HfN4Zr2 (space group No. 63) / r²SCAN / electrons per atom (filled shells, Hf 5d) 2.0 / band centre from the valence band top (filled shells, Hf 5d) -3.32 eV / electrons per atom (filled shells, Zr 4d) 2.0 / band centre from the valence band top (filled shells, Zr 4d) -3.41 eV / electrons per atom (filled shells, N 2p) 4.2 / band centre from the valence band top (filled shells, N 2p) -2.80 eV
B4Mo2Zr (space group No. 71) / r²SCAN / electrons per atom (filled shells, Zr 4d) 3.1 / band centre from the Fermi level (filled shells, Zr 4d) -4.23 eV / electrons per atom (filled shells, Mo 4d) 5.1 / band centre from the Fermi level (filled shells, Mo 4d) -3.66 eV / electrons per atom (filled shells, B 2p) 2.5 / band centre from the Fermi level (filled shells, B 2p) -5.14 eV
Ba2Bi3Pt4Sb (space group No. 115) / r2SCAN+rVV10 / electrons per atom (filled shells, Bi 6p) 3.5 / band centre from the Fermi level (filled shells, Bi 6p) -3.51 eV / electrons per atom (filled shells, Sb 5s) 1.7 / band centre from the Fermi level (filled shells, Sb 5s) -9.64 eV / electrons per atom (filled shells, Sb 5p) 3.6 / band centre from the Fermi level (filled shells, Sb 5p) -3.55 eV
C16H16N2O3S (space group No. 2) / r2SCAN+rVV10 / electrons per atom (filled shells, N 2p) 3.7 / band centre from the valence band top (filled shells, N 2p) -6.42 eV / electrons per atom (filled shells, S 3p) 4.4 / band centre from the valence band top (filled shells, S 3p) -1.41 eV
Ba5InSi2 (space group No. 140) / r²SCAN / electrons per atom (filled shells, Si 3p) 4.0 / band centre from the Fermi level (filled shells, Si 3p) -1.43 eV
Sr2NiH6 (space group Cmce) / r²SCAN / electrons per atom (filled shells, Ni 3d) 8.9 / band centre from the valence band top (filled shells, Ni 3d) -1.64 eV / electrons per atom (filled shells, H 1s) 1.5 / band centre from the valence band top (filled shells, H 1s) -3.41 eV
Br6Li2PbSr (space group No. 146) / r2SCAN+rVV10 / electrons per atom (filled shells, Pb 6s) 2.0 / band centre from the valence band top (filled shells, Pb 6s) -6.34 eV / electrons per atom (filled shells, Pb 6p) 1.3 / electrons per atom (filled shells, Br 4p) 5.6 / band centre from the valence band top (filled shells, Br 4p) -1.56 eV
CrSnIrO6 (space group P42nm) / r2SCAN+U / electrons per atom (filled shells, Cr 3d) 4.0 / band centre from the valence band top (filled shells, Cr 3d) -2.55 eV / electrons per atom (filled shells, Sn 5s) 0.6 / band centre from the valence band top (filled shells, Sn 5s) -7.25 eV / electrons per atom (filled shells, Sn 5p) 0.8 / band centre from the valence band top (filled shells, Sn 5p) -5.22 eV
Tl4BiCl7 (space group C2/m) / r2SCAN+rVV10 / electrons per atom (filled shells, Cl 3p) 5.4 / band centre from the valence band top (filled shells, Cl 3p) -2.03 eV
As2Se2Te (space group No. 12) / r2SCAN+rVV10 / electrons per atom (filled shells, As 4s) 1.9 / band centre from the valence band top (filled shells, As 4s) -10.39 eV / electrons per atom (filled shells, As 4p) 2.9 / electrons per atom (filled shells, Te 5s) 1.9 / band centre from the valence band top (filled shells, Te 5s) -10.96 eV / electrons per atom (filled shells, Te 5p) 4.0
In2Pt3Si (space group No. 63) / r²SCAN / electrons per atom (filled shells, Pt 5d) 9.0 / band centre from the Fermi level (filled shells, Pt 5d) -3.91 eV / electrons per atom (filled shells, In 5s) 1.2 / band centre from the Fermi level (filled shells, In 5s) -5.95 eV / electrons per atom (filled shells, In 5p) 1.9 / band centre from the Fermi level (filled shells, In 5p) -4.04 eV
Br6In2Th (space group No. 15) / r2SCAN+rVV10 / electrons per atom (filled shells, In 5s) 1.9 / band centre from the valence band top (filled shells, In 5s) -2.05 eV / electrons per atom (filled shells, In 5p) 0.8 / electrons per atom (filled shells, Th 6d) 2.1 / electrons per atom (filled shells, Th 5f) 0.6 / band centre from the valence band top (filled shells, Th 5f) -1.80 eV
Br3FPdRb2 (space group No. 38) / r2SCAN+rVV10 / electrons per atom (filled shells, F 2p) 5.7 / band centre from the valence band top (filled shells, F 2p) -3.70 eV
GeSc2 (space group No. 62) / r²SCAN / electrons per atom (filled shells, Sc 3d) 1.9 / band centre from the Fermi level (filled shells, Sc 3d) -1.69 eV / electrons per atom (filled shells, Ge 4s) 1.4 / band centre from the Fermi level (filled shells, Ge 4s) -8.89 eV / electrons per atom (filled shells, Ge 4p) 3.4 / band centre from the Fermi level (filled shells, Ge 4p) -2.74 eV
C12H22N2O2S2 (space group P-1) / r2SCAN+rVV10 / electrons per atom (filled shells, N 2p) 3.2 / band centre from the valence band top (filled shells, N 2p) -5.06 eV / electrons per atom (filled shells, S 3p) 4.0 / band centre from the valence band top (filled shells, S 3p) -2.14 eV
AlFO6P2 (space group No. 15) / r²SCAN / electrons per atom (filled shells, F 2p) 5.7 / band centre from the valence band top (filled shells, F 2p) -1.44 eV
Bi2Pt3Sn (space group No. 63) / r²SCAN / electrons per atom (filled shells, Pt 5d) 9.1 / band centre from the Fermi level (filled shells, Pt 5d) -3.47 eV / electrons per atom (filled shells, Sn 5s) 1.5 / band centre from the Fermi level (filled shells, Sn 5s) -7.73 eV / electrons per atom (filled shells, Sn 5p) 2.5 / band centre from the Fermi level (filled shells, Sn 5p) -3.84 eV
Au3Ba2In5 (space group No. 72) / r²SCAN / electrons per atom (filled shells, In 5p) 2.4 / band centre from the Fermi level (filled shells, In 5p) -2.65 eV
Bi2Sn2Te5 (space group No. 164) / r2SCAN+rVV10 / electrons per atom (filled shells, Te 5s) 1.8 / band centre from the Fermi level (filled shells, Te 5s) -11.64 eV / electrons per atom (filled shells, Te 5p) 4.3 / band centre from the Fermi level (filled shells, Te 5p) -3.17 eV
La4PdSn8 (space group No. 25) / r²SCAN / electrons per atom (filled shells, Sn 5s) 1.4 / band centre from the Fermi level (filled shells, Sn 5s) -7.02 eV / electrons per atom (filled shells, Sn 5p) 2.6 / band centre from the Fermi level (filled shells, Sn 5p) -2.10 eV
Ba4I4Si (space group No. 12) / r2SCAN+rVV10 / electrons per atom (filled shells, Ba 5p) 6.0 / band centre from the valence band top (filled shells, Ba 5p) -14.10 eV / electrons per atom (filled shells, Si 3p) 4.5 / band centre from the valence band top (filled shells, Si 3p) -0.36 eV / electrons per atom (filled shells, I 5p) 5.7 / band centre from the valence band top (filled shells, I 5p) -4.15 eV
Al5Fe4Zn (space group No. 47) / r²SCAN / electrons per atom (filled shells, Fe 3d) 6.9 / band centre from the Fermi level (filled shells, Fe 3d) -2.38 eV / electrons per atom (filled shells, Zn 3d) 9.9 / band centre from the Fermi level (filled shells, Zn 3d) -8.28 eV / electrons per atom (filled shells, Al 3p) 2.5 / band centre from the Fermi level (filled shells, Al 3p) -4.27 eV
BCrMn (space group No. 15) / r²SCAN / electrons per atom (filled shells, Cr 3d) 5.1 / band centre from the Fermi level (filled shells, Cr 3d) -2.49 eV / electrons per atom (filled shells, Mn 3d) 5.8 / band centre from the Fermi level (filled shells, Mn 3d) -2.45 eV / electrons per atom (filled shells, B 2p) 2.7 / band centre from the Fermi level (filled shells, B 2p) -4.53 eV
BaGeZn (space group No. 194) / r²SCAN / electrons per atom (filled shells, Ge 4p) 4.2 / band centre from the Fermi level (filled shells, Ge 4p) -1.81 eV
ordered Ba0.125Sr0.5Ca0.375 (space group No. 123) / r²SCAN / electrons per atom (filled shells, Ba 5p) 6.0 / band centre from the Fermi level (filled shells, Ba 5p) -14.60 eV
AuZn8Ga2 (space group C2/m) / r²SCAN / electrons per atom (filled shells, Au 5d) 9.7 / band centre from the Fermi level (filled shells, Au 5d) -5.60 eV / electrons per atom (filled shells, Zn 3d) 10 / band centre from the Fermi level (filled shells, Zn 3d) -7.87 eV / electrons per atom (filled shells, Ga 4s) 1.7 / band centre from the Fermi level (filled shells, Ga 4s) -6.47 eV
Ag4InP10 (space group R3m) / r²SCAN / electrons per atom (filled shells, Ag 4d) 9.8 / band centre from the Fermi level (filled shells, Ag 4d) -4.29 eV / electrons per atom (filled shells, In 5s) 1.3 / band centre from the Fermi level (filled shells, In 5s) -5.25 eV / electrons per atom (filled shells, In 5p) 1.9 / band centre from the Fermi level (filled shells, In 5p) -3.37 eV
Br2F4K2V (space group No. 69) / r2SCAN+U / electrons per atom (filled shells, K 3p) 6.0 / band centre from the valence band top (filled shells, K 3p) -11.57 eV / electrons per atom (filled shells, V 3d) 2.8 / band centre from the valence band top (filled shells, V 3d) -3.45 eV / electrons per atom (filled shells, Br 4p) 5.5 / band centre from the valence band top (filled shells, Br 4p) -1.21 eV
ordered Y3SbTe1.5Se0.5 (space group No. 12) / r2SCAN+rVV10 / electrons per atom (filled shells, Y 4d) 2.1 / band centre from the Fermi level (filled shells, Y 4d) -3.38 eV / electrons per atom (filled shells, Sb 5s) 1.5 / band centre from the Fermi level (filled shells, Sb 5s) -10.12 eV / electrons per atom (filled shells, Sb 5p) 3.9 / band centre from the Fermi level (filled shells, Sb 5p) -3.17 eV
LaMgY (space group No. 63) / r²SCAN / electrons per atom (filled shells, La 5d) 2.8 / band centre from the Fermi level (filled shells, La 5d) -1.04 eV / electrons per atom (filled shells, La 4f) 0.1 / band centre from the Fermi level (filled shells, La 4f) -0.54 eV / electrons per atom (filled shells, Y 4d) 2.0 / band centre from the Fermi level (filled shells, Y 4d) -0.88 eV
Cu2Li2PuS4 (space group No. 12) / r²SCAN / electrons per atom (filled shells, Cu 3d) 9.7 / band centre from the valence band top (filled shells, Cu 3d) -2.18 eV / electrons per atom (filled shells, Pu 6d) 2.5 / electrons per atom (filled shells, Pu 5f) 5.1 / band centre from the valence band top (filled shells, Pu 5f) -1.42 eV / electrons per atom (filled shells, S 3p) 4.8
Pt4RhTa5 (space group No. 123) / r²SCAN / electrons per atom (filled shells, Ta 5d) 4.0 / band centre from the Fermi level (filled shells, Ta 5d) -2.74 eV / electrons per atom (filled shells, Rh 4d) 8.2 / band centre from the Fermi level (filled shells, Rh 4d) -3.19 eV / electrons per atom (filled shells, Pt 5d) 8.8 / band centre from the Fermi level (filled shells, Pt 5d) -4.42 eV